Ga1 In1 O4 Zn1 in P2/m, no. 10, Se atom occupying an O lattice site (SeO), Ga and Zn ordered in rows, charge +3, spin 1/2, on the O site with 1 Ga and 3 In at a mean 2.15 Å, about C1 symmetry, nucleus: Ga with 4 O at 1.81 to 1.93 Å and 1 Se at 2.63 Å, 2.63 Å from the atom with the most spin by HSE06 hybrid DFT (remark: this charge is never the stable one; the sign means little, as η is near 1) → e²qQ/h for ⁶⁹Ga 30.9 MHz, η 0.92
alpha-GaN, B–N defect pair (B_Ga–N_i), charge +2, spin 1/2, about Cs symmetry, nucleus: Ga with 4 N at 1.91 to 1.94 Å, 4.05 Å from the atom with the most spin by PBEsol on HSE06 geometries → e²qQ/h for ⁶⁹Ga 12.7 MHz, net spin within the atom's Voronoi cell 0.004 electrons
monoclinic Ga2O3, Zn atom occupying a Ga lattice site (ZnGa), charge 0, spin 1/2, on the Ga site with 4 O at a mean 1.84 Å, about Cs symmetry, nucleus: Ga with 6 O at 1.94 to 2.09 Å, 3.71 Å from the atom with the most spin by DD-PBE0 on HSE06 geometries → e²qQ/h for ⁶⁹Ga 13.7 MHz, net spin within the atom's Voronoi cell 0.000 electrons